## ScTe4 (P4/mcc), (100) surface, 12.6 Å film
r²SCAN results
computed minimum direct band gap: 0.787 eV

## InSbS2Se (P21/m), sheet, 1 layer
r2SCAN+D3(BJ) results
computed minimum direct band gap: 1.851 eV